compound & symmetry & system & method & formation energy [eV] \\
\hline
AlCuTi & P3m1, no. 156 & point defect Vac_Ti[0], vs. pure elements, 27 atoms/cell & PBE & 1.77 \\